{"compound": "Cs3BrCl2", "space_group": "P-3m1, no. 164", "method": "LDA", "formation energy from the elements [eV/atom]": -2.14}
{"compound": "titanium aluminide", "space_group": "P4/nmm, no. 129", "system": "2/2 superlattice", "method": "MEAM (force field)", "mean atomic volume [A^3/atom]": 16.8}